Relaxed structures from a DFT study of the reaction Si-O-H* + Ti(OMe)4 → Si-O-Ti(OMe)3* + MeOH (next cycle's ligand exchange; following O-H* + SiCl4 → O-SiCl3* + HCl and then O-SiCl3* + H2O → O-SiCl2(OH)* + HCl and then O-SiCl2(OH)* + H2O → O-SiCl(OH)2* + HCl and then O-SiCl(OH)2* + H2O → O-Si(OH)3* + HCl; the grafted Si is bonded to one O of the surface) on α-cristobalite SiO2(101) with 4.9 single silanols per nm²

They can include metastable forms, forms that only their symmetry keeps from distorting, and reference structures, such as a clean host or a free molecule. Many lattices were held, and may come from another functional. Learned potentials proposed many of the starting structures, and made any amorphous part.

A slab (4 C, 30 H, 71 O, 33 Si and 1 Ti atoms), relaxed in r2SCAN+rVV10 with the first 40 atoms held:
139
Lattice="12.8567 0 0 -2.0524 12.6918 0 0 0 27.5" pbc="T T F"
H 7.08 2.814 6
H 3.353 5.987 6
H -0.375 9.16 6
H 8.755 12.333 6
H 1.73 0.184 6.474
H 10.859 3.357 6.474
H 7.132 6.53 6.474
H 3.405 9.703 6.474
O 5.86 1.102 7.332
O 2.133 4.275 7.332
O 11.262 7.448 7.332
O 7.535 10.621 7.332
Si 6.589 2.542 7.355
Si 2.862 5.715 7.355
Si -0.866 8.888 7.355
Si 8.264 12.061 7.355
Si 2.254 0.294 7.843
O 9.266 0.518 7.774
Si 11.383 3.467 7.843
O 5.539 3.691 7.774
Si 7.656 6.64 7.843
O 1.812 6.864 7.774
Si 3.929 9.813 7.843
O 10.942 10.037 7.774
O 0 2.816 7.898
O 9.129 5.989 7.898
O 5.402 9.162 7.898
O 1.675 12.335 7.898
Si 5.232 0.017 8.345
O 2.383 1.84 8.29
Si 1.505 3.19 8.345
O 11.512 5.013 8.29
Si 10.634 6.363 8.345
O 7.785 8.186 8.29
Si 6.907 9.536 8.345
O 4.058 11.358 8.29
O 7.806 2.577 8.414
O 4.078 5.75 8.414
O 0.351 8.923 8.414
O 9.48 12.096 8.414
Si 9.104 1.72 8.848
Si 5.383 4.896 8.845
Si 10.772 11.236 8.844
O 10.409 2.672 8.866
O 6.681 5.855 8.863
Si 1.65 8.065 8.859
O 2.954 9.02 8.866
O -0.774 12.184 8.871
O 5.244 0.631 9.833
O 10.682 7.018 9.817
O 6.928 10.195 9.82
O 1.558 3.766 9.861
O 8.882 1.145 10.34
O 5.229 4.32 10.342
O 10.498 10.635 10.319
O 1.465 7.503 10.364
O 9.293 5.306 11.217
O 5.514 8.52 11.237
Si 4.611 0.394 11.296
O 0.115 2.117 11.317
Si 0.934 3.511 11.332
Si 10.053 6.733 11.269
Si 6.3 9.931 11.277
O 1.772 11.673 11.324
O 3.625 1.622 11.638
O 9.013 7.913 11.636
O -0.065 4.739 11.66
O 5.282 11.121 11.674
Si 9.442 1.335 11.847
Si 11.069 10.801 11.816
Si 5.748 4.553 11.856
Si 1.968 7.692 11.897
O -0.324 10.138 11.91
O 10.889 0.648 11.991
O 7.216 3.923 12.097
O 3.45 7.083 12.089
O 9.602 2.893 12.24
O 5.863 6.118 12.234
O -1.641 12.347 12.247
O 2.064 9.251 12.316
O 5.805 0.427 12.382
Si 12.413 1.028 12.385
Si 8.768 4.272 12.354
O 11.225 6.75 12.38
Si 4.989 7.471 12.363
O 7.487 9.937 12.376
Si 1.161 10.592 12.369
O 2.074 3.495 12.493
O 8.396 0.605 12.844
Si 3.474 2.739 12.807
O 4.694 3.798 12.808
Si -0.321 5.885 12.775
Si 8.778 9.049 12.763
Si 5.082 12.301 12.761
O 0.951 6.879 12.86
O 10.075 10.029 12.854
O 8.985 4.945 13.823
O 5.154 8.144 13.836
O 1.167 11.234 13.841
O 12.526 1.61 13.886
H 9.891 4.91 14.167
O -0.712 5.202 14.201
H 6.051 8.176 14.196
O 8.417 8.378 14.199
O 3.449 2.057 14.281
O 4.914 11.655 14.258
H -0.26 4.387 14.448
H 8.808 7.522 14.407
H 4.572 10.758 14.381
H 0.281 1.097 14.467
H 4.326 1.736 14.638
H 11.165 10.373 14.637
H 7.263 2.795 14.784
H 2.292 0.967 14.882
H 7.479 11.607 15.024
O 1.635 0.267 15.109
Si 0.235 11.457 15.182
O 5.851 1.351 15.29
H 5.666 3.413 15.257
O -0.966 10.376 15.27
H 10.211 0.526 15.365
C 6.421 2.651 15.469
C 7.631 12.364 15.804
O 8.455 0.095 16.339
H 2.135 11.115 16.347
Ti 4.621 12.669 16.297
H 6.776 2.788 16.498
O 3.852 10.957 16.46
O 1.178 11.298 16.472
H 8.252 11.936 16.598
H 3.463 9.203 17.46
H 4.503 1.775 17.721
C 3.915 10.18 17.65
O 6.196 0.604 17.917
H 4.955 10.031 17.961
C 4.951 1.045 18.409
H 4.252 0.207 18.515
H 3.374 10.67 18.467
H 5.096 1.517 19.385

A slab (4 C, 30 H, 71 O, 33 Si and 1 Ti atoms), relaxed in r2SCAN+rVV10 with the first 40 atoms held:
139
Lattice="12.8567 0 0 -2.0524 12.6918 0 0 0 27.5" pbc="T T F"
H 7.08 2.814 6
H 3.353 5.987 6
H -0.375 9.16 6
H 8.755 12.333 6
H 1.73 0.184 6.474
H 10.859 3.357 6.474
H 7.132 6.53 6.474
H 3.405 9.703 6.474
O 5.86 1.102 7.332
O 2.133 4.275 7.332
O 11.262 7.448 7.332
O 7.535 10.621 7.332
Si 6.589 2.542 7.355
Si 2.862 5.715 7.355
Si -0.866 8.888 7.355
Si 8.264 12.061 7.355
Si 2.254 0.294 7.843
O 9.266 0.518 7.774
Si 11.383 3.467 7.843
O 5.539 3.691 7.774
Si 7.656 6.64 7.843
O 1.812 6.864 7.774
Si 3.929 9.813 7.843
O 10.942 10.037 7.774
O 0 2.816 7.898
O 9.129 5.989 7.898
O 5.402 9.162 7.898
O 1.675 12.335 7.898
Si 5.232 0.017 8.345
O 2.383 1.84 8.29
Si 1.505 3.19 8.345
O 11.512 5.013 8.29
Si 10.634 6.363 8.345
O 7.785 8.186 8.29
Si 6.907 9.536 8.345
O 4.058 11.358 8.29
O 7.806 2.577 8.414
O 4.078 5.75 8.414
O 0.351 8.923 8.414
O 9.48 12.096 8.414
Si 5.384 4.898 8.842
Si 10.771 11.235 8.845
Si 9.106 1.718 8.855
O 10.409 2.674 8.866
O 6.682 5.855 8.863
Si 1.65 8.065 8.854
O 2.953 9.021 8.866
O -0.776 12.184 8.871
O 5.237 0.656 9.827
O 10.687 7.018 9.816
O 6.928 10.201 9.818
O 1.537 3.753 9.865
O 5.228 4.327 10.339
O 1.473 7.476 10.35
O 10.481 10.625 10.31
O 8.917 1.148 10.358
O 9.33 5.267 11.202
O 5.512 8.516 11.214
Si 4.602 0.408 11.289
Si 0.926 3.514 11.344
Si 10.053 6.714 11.261
Si 6.304 9.925 11.275
O 1.761 11.686 11.264
O 0.115 2.114 11.381
O 8.98 7.863 11.624
O 3.618 1.627 11.674
O -0.074 4.745 11.665
O 5.282 11.102 11.693
Si 5.755 4.564 11.848
O -0.316 10.098 11.834
Si 11.07 10.758 11.807
Si 9.446 1.319 11.882
Si 1.979 7.689 11.876
O 10.899 0.652 12.076
O 7.222 3.932 12.083
O 3.458 7.076 12.093
O 5.878 6.128 12.232
O 2.088 9.257 12.249
O -1.632 12.305 12.234
O 9.587 2.876 12.294
Si 4.996 7.476 12.349
Si 1.16 10.582 12.291
O 5.799 0.423 12.372
Si 12.446 0.988 12.429
Si 8.772 4.266 12.355
O 11.22 6.756 12.378
O 7.492 9.911 12.374
O 2.081 3.535 12.485
Si 8.779 9.011 12.749
Si 3.472 2.772 12.821
O 4.703 3.819 12.803
Si -0.318 5.903 12.769
O 0.954 6.899 12.849
O 10.086 9.964 12.827
Si 5.056 12.279 12.78
O 8.386 0.572 12.856
O 1.128 11.208 13.75
O 8.977 4.987 13.808
O 5.177 8.169 13.817
O -0.218 1.513 13.947
H 9.877 4.942 14.164
O -0.698 5.244 14.211
H 6.081 8.182 14.162
O 8.417 8.317 14.181
O 3.442 2.159 14.318
H 8.717 7.408 14.304
H 4.715 10.664 14.32
O 4.794 11.626 14.261
H 0.372 0.979 14.513
H -0.183 4.488 14.511
H 4.351 1.955 14.716
H 7.623 2.537 14.922
H 6.192 3.597 14.913
H 2.4 1.033 15.02
H 9.571 0.099 15.259
O 1.943 0.22 15.346
O 5.805 1.61 15.3
Si 0.936 11.65 15.304
C 6.661 2.74 15.405
H 7.006 11.203 15.864
O 2.379 11.978 15.894
H -0.58 10.124 15.961
C 7.104 12.266 16.129
O 0.312 10.412 16.164
Ti 6.126 0.049 16.306
O 7.927 0.123 16.496
H 6.847 2.989 16.456
H 3.357 10.342 16.879
O 4.295 10.589 16.887
H 7.816 12.355 16.959
H 4.109 1.997 17.792
O 5.66 0.64 17.951
C 4.897 10.229 18.142
H 5.93 10.568 18.098
H 3.623 0.338 18.197
H 4.867 9.145 18.271
C 4.394 1.101 18.36
H 4.389 10.732 18.969
H 4.43 1.354 19.425

A slab (4 C, 30 H, 71 O, 33 Si and 1 Ti atoms), relaxed in r2SCAN+rVV10 with the first 40 atoms held:
139
Lattice="12.8567 0 0 -2.0524 12.6918 0 0 0 27.5" pbc="T T F"
H 7.08 2.814 6
H 3.353 5.987 6
H -0.375 9.16 6
H 8.755 12.333 6
H 1.73 0.184 6.474
H 10.859 3.357 6.474
H 7.132 6.53 6.474
H 3.405 9.703 6.474
O 5.86 1.102 7.332
O 2.133 4.275 7.332
O 11.262 7.448 7.332
O 7.535 10.621 7.332
Si 6.589 2.542 7.355
Si 2.862 5.715 7.355
Si -0.866 8.888 7.355
Si 8.264 12.061 7.355
Si 2.254 0.294 7.843
O 9.266 0.518 7.774
Si 11.383 3.467 7.843
O 5.539 3.691 7.774
Si 7.656 6.64 7.843
O 1.812 6.864 7.774
Si 3.929 9.813 7.843
O 10.942 10.037 7.774
O 0 2.816 7.898
O 9.129 5.989 7.898
O 5.402 9.162 7.898
O 1.675 12.335 7.898
Si 5.232 0.017 8.345
O 2.383 1.84 8.29
Si 1.505 3.19 8.345
O 11.512 5.013 8.29
Si 10.634 6.363 8.345
O 7.785 8.186 8.29
Si 6.907 9.536 8.345
O 4.058 11.358 8.29
O 7.806 2.577 8.414
O 4.078 5.75 8.414
O 0.351 8.923 8.414
O 9.48 12.096 8.414
Si 9.105 1.721 8.848
O 10.41 2.673 8.867
Si 5.38 4.894 8.852
O 6.681 5.851 8.864
Si 1.65 8.064 8.853
O 2.953 9.021 8.867
Si 10.776 11.237 8.855
O -0.773 12.188 8.868
O 5.232 0.636 9.839
O 1.549 3.813 9.832
O 10.683 7.012 9.819
O 6.923 10.184 9.825
O 8.887 1.15 10.342
O 1.457 7.472 10.346
O 10.543 10.663 10.348
O 5.21 4.325 10.353
O 9.268 5.289 11.197
O 5.483 8.494 11.211
Si 4.601 0.403 11.307
O 0.146 2.12 11.267
Si 0.91 3.546 11.286
Si 10.024 6.721 11.254
Si 6.272 9.906 11.27
O 1.755 11.68 11.307
O -0.135 4.738 11.607
O 8.98 7.902 11.598
O 3.606 1.616 11.683
O 5.25 11.094 11.663
Si 9.433 1.331 11.854
Si 5.713 4.537 11.879
Si 1.945 7.665 11.879
Si 11.052 10.827 11.878
O 10.896 0.679 12.005
O -0.334 10.176 12.025
O 7.188 3.92 12.108
O 3.424 7.061 12.101
O 9.564 2.889 12.271
O 5.83 6.104 12.264
O 2.05 9.229 12.265
O -1.664 12.375 12.306
O 5.799 0.419 12.4
Si 12.426 1.081 12.373
O 2.066 3.6 12.413
Si 8.738 4.274 12.351
O 11.181 6.736 12.385
Si 4.962 7.462 12.357
O 7.44 9.901 12.389
Si 1.189 10.59 12.366
Si -0.359 5.863 12.747
Si 8.751 9.023 12.745
O 8.395 0.561 12.828
Si 3.398 2.771 12.811
O 4.676 3.764 12.839
O 0.91 6.863 12.834
O 10.02 10.023 12.839
Si 5.07 12.262 12.768
O -0.257 1.79 13.816
O 8.965 4.995 13.801
O 5.149 8.177 13.813
O 1.36 11.198 13.835
H 9.872 4.952 14.141
H -0.991 8.495 14.142
O -0.715 5.15 14.17
H 8.663 7.345 14.213
H 6.05 8.164 14.166
O 8.407 8.276 14.155
O 3.142 2.151 14.281
H -0.333 4.276 14.326
H 4.779 10.667 14.318
O 4.849 11.629 14.26
H 12.441 1.141 14.569
H 3.869 1.655 14.712
H 8.172 11.86 14.742
H 10.272 0.924 15.001
H 1.839 0.7 15.136
C -1.091 8.642 15.222
H 3.383 12.58 15.18
Si 1.325 11.773 15.341
C 8.539 12.65 15.408
O 4.562 0.202 15.476
H 10.769 8.308 15.532
O -0.896 10.006 15.53
O 9.959 12.626 15.497
O -0.11 12.549 15.612
H -0.339 8.022 15.727
Ti 10.91 11.262 16.404
H 8.081 12.524 16.394
H 0.84 10.016 16.476
O 1.577 10.645 16.467
O 9.522 10.236 16.787
H 7.494 9.986 16.913
H 8.46 8.501 17.017
C 8.422 9.556 17.308
O -1.304 11.715 18.018
H 1.704 0.835 18.289
H 8.413 9.63 18.401
H 0.65 12.078 18.56
C -0.352 12.504 18.682
H -0.597 12.538 19.749

A slab (4 C, 30 H, 71 O, 33 Si and 1 Ti atoms), relaxed in r2SCAN+rVV10 with the first 40 atoms held:
139
Lattice="12.8567 0 0 -2.0524 12.6918 0 0 0 27.5" pbc="T T F"
H 7.08 2.814 6
H 3.353 5.987 6
H -0.375 9.16 6
H 8.755 12.333 6
H 1.73 0.184 6.474
H 10.859 3.357 6.474
H 7.132 6.53 6.474
H 3.405 9.703 6.474
O 5.86 1.102 7.332
O 2.133 4.275 7.332
O 11.262 7.448 7.332
O 7.535 10.621 7.332
Si 6.589 2.542 7.355
Si 2.862 5.715 7.355
Si -0.866 8.888 7.355
Si 8.264 12.061 7.355
Si 2.254 0.294 7.843
O 9.266 0.518 7.774
Si 11.383 3.467 7.843
O 5.539 3.691 7.774
Si 7.656 6.64 7.843
O 1.812 6.864 7.774
Si 3.929 9.813 7.843
O 10.942 10.037 7.774
O 0 2.816 7.898
O 9.129 5.989 7.898
O 5.402 9.162 7.898
O 1.675 12.335 7.898
Si 5.232 0.017 8.345
O 2.383 1.84 8.29
Si 1.505 3.19 8.345
O 11.512 5.013 8.29
Si 10.634 6.363 8.345
O 7.785 8.186 8.29
Si 6.907 9.536 8.345
O 4.058 11.358 8.29
O 7.806 2.577 8.414
O 4.078 5.75 8.414
O 0.351 8.923 8.414
O 9.48 12.096 8.414
Si 9.105 1.72 8.849
O 10.41 2.672 8.867
Si 5.381 4.895 8.85
O 6.682 5.851 8.864
Si 1.649 8.063 8.853
O 2.951 9.021 8.867
Si 10.778 11.238 8.856
O -0.772 12.19 8.867
O 5.216 0.618 9.847
O 1.549 3.82 9.828
O 10.685 7.014 9.817
O 6.925 10.183 9.826
O 8.888 1.154 10.345
O 1.452 7.459 10.339
O 5.214 4.327 10.352
O 10.559 10.675 10.352
O 9.27 5.286 11.188
Si 10.018 6.722 11.247
O 5.44 8.513 11.194
Si 4.602 0.418 11.328
O 0.16 2.119 11.261
Si 0.906 3.555 11.28
Si 6.255 9.91 11.263
O 1.744 11.706 11.397
O -0.15 4.739 11.597
O 8.962 7.895 11.583
O 5.25 11.115 11.649
O 3.621 1.648 11.689
Si 9.436 1.337 11.857
Si 5.717 4.559 11.875
Si 1.937 7.655 11.872
Si 11.05 10.833 11.89
O 10.902 0.692 12.006
O 7.186 3.935 12.116
O 3.414 7.044 12.097
O -0.339 10.181 12.054
O 5.84 6.13 12.242
O 2.05 9.22 12.241
O 9.56 2.894 12.277
Si 4.946 7.471 12.342
O -1.67 12.38 12.332
O 5.817 0.451 12.401
Si 12.432 1.093 12.375
O 2.062 3.626 12.406
Si 8.739 4.281 12.351
O 11.17 6.742 12.384
O 7.409 9.875 12.396
Si 1.185 10.572 12.414
Si -0.372 5.862 12.741
Si 8.736 9.014 12.732
O 8.41 0.559 12.838
Si 3.399 2.81 12.808
O 4.672 3.808 12.842
O 0.899 6.86 12.829
O 9.988 10.028 12.812
Si 5.076 12.273 12.764
O -0.254 1.833 13.801
O 8.973 5.01 13.797
O 5.131 8.186 13.799
O 1.372 11.072 13.924
H 9.884 4.974 14.128
O 8.427 8.259 14.147
O -0.731 5.14 14.158
H 8.673 7.324 14.187
H 6.029 8.165 14.157
H -1.022 8.519 14.172
O 4.842 11.626 14.248
O 3.147 2.2 14.283
H -0.358 4.258 14.299
H 4.773 10.664 14.296
H 12.437 1.238 14.594
H 3.871 1.674 14.691
H 8.145 12.179 14.883
H 1.911 0.848 15.044
H 3.346 12.57 15.1
C -1.076 8.844 15.216
H 10.261 1.221 15.255
O -1.194 10.247 15.252
O 4.536 0.219 15.396
Si 1.263 11.811 15.353
O -0.132 12.684 15.512
C 10.569 0.228 15.601
O 11.99 0.186 15.69
H 10.916 8.364 15.689
H -0.161 8.532 15.732
Ti 10.908 11.426 16.398
H 10.111 0.039 16.576
O 1.389 10.763 16.567
H 8.437 8.789 16.67
O 9.536 10.487 17.003
H 7.502 10.242 17.08
H 0.661 10.815 17.215
C 8.426 9.69 17.29
O -0.894 11.579 17.91
H 1.033 0.926 18.326
H 8.433 9.407 18.348
H 2.666 0.233 18.358
C 1.614 0.036 18.596
H -0.532 12.566 19.674

A slab (4 C, 30 H, 71 O, 33 Si and 1 Ti atoms), relaxed in r2SCAN+rVV10 with the first 40 atoms held:
139
Lattice="12.8567 0 0 -2.0524 12.6918 0 0 0 27.5" pbc="T T F"
H 7.08 2.814 6
H 3.353 5.987 6
H -0.375 9.16 6
H 8.755 12.333 6
H 1.73 0.184 6.474
H 10.859 3.357 6.474
H 7.132 6.53 6.474
H 3.405 9.703 6.474
O 5.86 1.102 7.332
O 2.133 4.275 7.332
O 11.262 7.448 7.332
O 7.535 10.621 7.332
Si 6.589 2.542 7.355
Si 2.862 5.715 7.355
Si -0.866 8.888 7.355
Si 8.264 12.061 7.355
Si 2.254 0.294 7.843
O 9.266 0.518 7.774
Si 11.383 3.467 7.843
O 5.539 3.691 7.774
Si 7.656 6.64 7.843
O 1.812 6.864 7.774
Si 3.929 9.813 7.843
O 10.942 10.037 7.774
O 0 2.816 7.898
O 9.129 5.989 7.898
O 5.402 9.162 7.898
O 1.675 12.335 7.898
Si 5.232 0.017 8.345
O 2.383 1.84 8.29
Si 1.505 3.19 8.345
O 11.512 5.013 8.29
Si 10.634 6.363 8.345
O 7.785 8.186 8.29
Si 6.907 9.536 8.345
O 4.058 11.358 8.29
O 7.806 2.577 8.414
O 4.078 5.75 8.414
O 0.351 8.923 8.414
O 9.48 12.096 8.414
Si 9.105 1.721 8.848
O 10.409 2.673 8.867
Si 5.38 4.894 8.851
O 6.681 5.851 8.864
Si 1.65 8.063 8.853
O 2.952 9.021 8.867
Si 10.777 11.237 8.855
O -0.773 12.188 8.868
O 5.23 0.635 9.84
O 1.551 3.818 9.829
O 10.682 7.011 9.819
O 6.922 10.184 9.825
O 8.887 1.148 10.34
O 1.456 7.468 10.344
O 10.547 10.667 10.35
O 5.211 4.324 10.353
O 9.26 5.297 11.2
O 5.476 8.497 11.213
Si 4.598 0.405 11.308
O 0.144 2.123 11.255
Si 0.907 3.549 11.281
Si 10.022 6.725 11.255
Si 6.267 9.909 11.27
O 1.751 11.683 11.313
O -0.139 4.741 11.601
O 8.983 7.912 11.6
O 3.604 1.619 11.682
O 5.247 11.099 11.662
Si 9.432 1.333 11.853
Si 5.712 4.538 11.879
Si 1.942 7.663 11.878
Si 11.052 10.837 11.88
O 10.895 0.682 12.007
O -0.338 10.182 12.038
O 7.185 3.92 12.114
O 3.421 7.058 12.104
O 9.564 2.892 12.264
O 5.829 6.105 12.26
O 2.047 9.227 12.258
O -1.664 12.385 12.31
O 5.796 0.422 12.401
Si 12.425 1.092 12.368
O 2.062 3.603 12.409
Si 8.736 4.275 12.352
O 11.177 6.737 12.387
Si 4.959 7.462 12.357
O 7.434 9.904 12.39
Si 1.189 10.588 12.371
Si -0.362 5.862 12.746
Si 8.749 9.033 12.744
O 8.393 0.565 12.828
Si 3.393 2.775 12.809
O 4.673 3.768 12.838
O 0.906 6.864 12.834
O 10.013 10.038 12.841
Si 5.068 12.266 12.768
O -0.256 1.817 13.802
O 8.969 4.988 13.805
O 5.148 8.173 13.815
O 1.373 11.182 13.843
H 9.879 4.945 14.139
O -0.715 5.142 14.166
H 8.684 7.366 14.229
H 6.05 8.159 14.164
O 8.407 8.29 14.157
H -1.174 8.498 14.181
O 3.134 2.157 14.279
H -0.342 4.261 14.311
H 4.763 10.673 14.315
O 4.85 11.633 14.261
H 12.431 1.183 14.566
H 3.859 1.663 14.716
H 8.136 11.959 14.771
H 10.26 1.022 15.022
H 1.832 0.713 15.113
H 3.366 12.59 15.18
C -1.152 8.629 15.266
Si 1.311 11.779 15.342
C 10.57 0.054 15.433
O 11.989 0.014 15.515
O 4.545 0.209 15.479
O -0.934 9.987 15.579
O -0.138 12.545 15.562
H -0.34 8.011 15.671
H 10.754 8.279 15.685
Ti 10.898 11.314 16.377
H 8.061 12.632 16.421
H 0.793 10.034 16.468
H 7.481 10.047 16.533
O 1.539 10.654 16.475
O 9.499 10.31 16.785
H 8.377 8.627 17.111
C 8.299 9.717 17.183
O -1.334 11.736 18.012
H 8.064 9.992 18.217
H -0.172 10.471 19.151
C -1.129 11.006 19.193
H 10.923 10.277 19.353
H -1.104 11.692 20.046

A slab (4 C, 30 H, 71 O, 33 Si and 1 Ti atoms), relaxed in r2SCAN+rVV10 with the first 40 atoms held:
139
Lattice="12.8567 0 0 -2.0524 12.6918 0 0 0 27.5" pbc="T T F"
H 7.08 2.814 6
H 3.353 5.987 6
H -0.375 9.16 6
H 8.755 12.333 6
H 1.73 0.184 6.474
H 10.859 3.357 6.474
H 7.132 6.53 6.474
H 3.405 9.703 6.474
O 5.86 1.102 7.332
O 2.133 4.275 7.332
O 11.262 7.448 7.332
O 7.535 10.621 7.332
Si 6.589 2.542 7.355
Si 2.862 5.715 7.355
Si -0.866 8.888 7.355
Si 8.264 12.061 7.355
Si 2.254 0.294 7.843
O 9.266 0.518 7.774
Si 11.383 3.467 7.843
O 5.539 3.691 7.774
Si 7.656 6.64 7.843
O 1.812 6.864 7.774
Si 3.929 9.813 7.843
O 10.942 10.037 7.774
O 0 2.816 7.898
O 9.129 5.989 7.898
O 5.402 9.162 7.898
O 1.675 12.335 7.898
Si 5.232 0.017 8.345
O 2.383 1.84 8.29
Si 1.505 3.19 8.345
O 11.512 5.013 8.29
Si 10.634 6.363 8.345
O 7.785 8.186 8.29
Si 6.907 9.536 8.345
O 4.058 11.358 8.29
O 7.806 2.577 8.414
O 4.078 5.75 8.414
O 0.351 8.923 8.414
O 9.48 12.096 8.414
Si 5.382 4.895 8.846
Si 1.648 8.064 8.849
Si 10.776 11.236 8.847
Si 9.106 1.72 8.852
O 10.411 2.672 8.867
O 6.681 5.854 8.864
O 2.953 9.02 8.867
O -0.774 12.189 8.87
O 5.202 0.629 9.841
O 1.545 3.799 9.841
O 10.702 7.021 9.812
O 6.936 10.177 9.834
O 5.227 4.312 10.342
O 1.444 7.461 10.333
O 10.532 10.638 10.323
O 8.906 1.154 10.352
O 9.318 5.282 11.184
Si 10.051 6.724 11.249
Si 4.651 0.439 11.347
Si 0.941 3.555 11.316
O 5.477 8.548 11.26
Si 6.314 9.933 11.301
O 0.2 2.121 11.355
O 1.829 11.713 11.469
O -0.117 4.734 11.641
O 8.988 7.886 11.592
O 3.654 1.65 11.736
O 5.336 11.145 11.713
Si 5.766 4.565 11.848
Si 1.973 7.647 11.85
Si 11.105 10.777 11.828
Si 9.489 1.333 11.854
O -0.276 10.131 11.898
O 10.955 0.678 11.971
O 3.441 6.992 12.021
O 7.231 3.928 12.079
O 5.886 6.137 12.196
O 2.11 9.206 12.24
O 9.621 2.894 12.261
Si 8.782 4.27 12.336
Si 4.957 7.453 12.332
O -1.595 12.326 12.258
O 5.908 0.531 12.356
Si 12.481 1.011 12.386
O 2.114 3.646 12.428
O 11.205 6.754 12.381
O 7.483 9.865 12.424
Si 1.209 10.541 12.4
Si 3.459 2.84 12.828
O 4.729 3.84 12.841
Si -0.34 5.886 12.756
O 0.943 6.865 12.828
Si 8.814 8.998 12.759
O 10.087 9.996 12.815
Si 5.123 12.326 12.804
O 8.495 0.567 12.869
O 8.983 4.993 13.79
O 5.024 8.059 13.837
O -0.237 1.585 13.9
O 1.185 10.968 13.939
H 9.883 4.958 14.149
H 5.749 8.66 14.091
O -0.701 5.214 14.198
H 8.717 7.304 14.199
O 8.588 8.261 14.188
O 3.257 2.291 14.337
O 4.735 11.772 14.27
H -0.238 4.403 14.44
H 0.169 0.973 14.532
H 3.953 1.683 14.688
H 5.191 11.006 14.717
H 2.774 7.316 14.836
H 2.145 1.033 15.038
H 1.447 8.494 14.954
H 3.308 12.476 14.983
H 7.476 11.178 15.225
O 4.505 0.166 15.281
H 6.533 5.98 15.25
Si 1.153 11.853 15.306
O 1.901 0.14 15.351
H 4.86 5.39 15.379
C 2.205 7.951 15.522
O 5.938 9.844 15.544
C 5.703 5.803 15.941
C 7.13 10.488 16.003
O 3.054 8.889 16.173
H 7.913 9.75 16.185
H 1.707 7.32 16.265
O 5.324 7.004 16.571
Ti 4.832 8.703 16.572
H 1.808 10.183 16.597
O 1.107 10.862 16.573
H 6.015 5.08 16.7
H 6.926 11.053 16.917
O 5.053 9.325 18.227
H 5.605 7.832 19.547
C 5.318 8.889 19.538
H 6.132 9.483 19.963
H 4.424 9.022 20.155

A slab (18 H, 67 O and 33 Si atoms), relaxed in r2SCAN+rVV10 with the first 40 atoms held:
118
Lattice="12.8567 0 0 -2.0524 12.6918 0 0 0 27.5" pbc="T T F"
H 7.08 2.814 6
H 3.353 5.987 6
H -0.375 9.16 6
H 8.755 12.333 6
H 1.73 0.184 6.474
H 10.859 3.357 6.474
H 7.132 6.53 6.474
H 3.405 9.703 6.474
O 5.86 1.102 7.332
O 2.133 4.275 7.332
O 11.262 7.448 7.332
O 7.535 10.621 7.332
Si 6.589 2.542 7.355
Si 2.862 5.715 7.355
Si -0.866 8.888 7.355
Si 8.264 12.061 7.355
Si 2.254 0.294 7.843
O 9.266 0.518 7.774
Si 11.383 3.467 7.843
O 5.539 3.691 7.774
Si 7.656 6.64 7.843
O 1.812 6.864 7.774
Si 3.929 9.813 7.843
O 10.942 10.037 7.774
O 0 2.816 7.898
O 9.129 5.989 7.898
O 5.402 9.162 7.898
O 1.675 12.335 7.898
Si 5.232 0.017 8.345
O 2.383 1.84 8.29
Si 1.505 3.19 8.345
O 11.512 5.013 8.29
Si 10.634 6.363 8.345
O 7.785 8.186 8.29
Si 6.907 9.536 8.345
O 4.058 11.358 8.29
O 7.806 2.577 8.414
O 4.078 5.75 8.414
O 0.351 8.923 8.414
O 9.48 12.096 8.414
Si 5.382 4.896 8.847
Si 10.772 11.237 8.843
Si 9.105 1.719 8.85
O 10.41 2.672 8.865
O 6.681 5.853 8.865
Si 1.65 8.065 8.857
O 2.953 9.021 8.867
O -0.774 12.185 8.872
O 5.239 0.622 9.846
O 1.552 3.796 9.843
O 10.695 7.023 9.813
O 6.931 10.186 9.822
O 8.896 1.147 10.343
O 5.223 4.316 10.345
O 10.501 10.638 10.32
O 1.459 7.492 10.357
O 9.306 5.303 11.199
Si 4.647 0.382 11.329
O 0.156 2.107 11.293
Si 0.926 3.527 11.304
Si 10.058 6.734 11.26
O 5.516 8.532 11.269
Si 6.309 9.943 11.288
O 1.8 11.664 11.354
O -0.099 4.726 11.648
O 9.014 7.912 11.616
O 3.639 1.596 11.698
O 5.306 11.146 11.667
Si 9.461 1.335 11.85
Si 11.077 10.793 11.815
Si 5.768 4.555 11.852
Si 1.974 7.666 11.885
O -0.312 10.131 11.898
O 10.92 0.663 11.98
O 7.233 3.921 12.081
O 3.456 7.052 12.062
O 9.623 2.898 12.235
O 5.876 6.119 12.223
Si 8.785 4.272 12.343
O 2.071 9.223 12.312
O -1.626 12.336 12.257
O 5.834 0.416 12.422
Si 12.444 1.03 12.369
O 2.097 3.554 12.428
O 11.226 6.756 12.377
Si 4.986 7.462 12.368
O 7.508 9.936 12.375
Si 1.175 10.566 12.367
Si 3.47 2.785 12.781
O 4.729 3.79 12.826
Si -0.33 5.876 12.767
O 0.957 6.852 12.848
Si 8.787 9.034 12.758
Si 5.124 12.283 12.815
O 8.433 0.602 12.85
O 10.097 10.005 12.853
O 8.993 4.968 13.803
O -0.259 1.65 13.855
O 5.098 8.089 13.861
O 1.169 11.175 13.857
H 9.892 4.919 14.163
O -0.715 5.191 14.193
H 5.985 8.238 14.213
O 8.453 8.335 14.185
O 3.332 2.18 14.3
H 8.751 7.426 14.317
O 5.015 11.653 14.298
H -0.287 4.358 14.423
H 4.367 10.959 14.45
H 0.274 1.109 14.473
H 11.205 10.206 14.562
H 4.118 2.268 14.848
H 2.318 0.913 14.898
O 1.687 0.211 15.166
O -0.976 10.3 15.243
Si 0.22 11.383 15.179
O 1.148 11.206 16.497
H 1.364 10.313 16.773
